First-principles data

r2SCAN+rVV10 and r2SCAN run on orthorhombic BaLaCuTe₃ (Pnma, no. 62) finished: electron Frohlich coupling = 1.32, electron polaron binding = 23 meV, electron polaron mass = 0.71 m_e, hole Frohlich coupling = 1.32, hole polaron binding = 23 meV, hole polaron mass = 0.69 m_e
r²SCAN run on K3Na(SO4)2 (P-3m1) finished: electron Frohlich coupling = 4.79, electron polaron binding = 173 meV, electron polaron mass = 1.8 m_e, mean longitudinal polar phonon = 34 meV